PBE run on δ-WN (space group P-6m2), (11-20) surface, 5.7 Å film finished: work function = 4.42 eV; vs measured: WN (phase not stated): work function = 5 eV (capacitor top electrode material)
PBE+D3(BJ) run on AgCuAl (space group I4mm) (remark: doubtful: it includes the strain energy of another functional's geometry) finished: formation energy = -0.10 eV/atom
PBE run on LT-TiPtGe, In dopant on a Ge site (In_Ge), 1 out of 8 finished: lattice constant a = 6.022 Å, mean distance from the doped site to its 4 nearest neighbours = 2.678 Å, change in volume per atom = 1.726 %
PET-OMat-S (machine-learned potential) run on GaAlN2 (space group P-4m2) finished: volume = 11.2 Å³/atom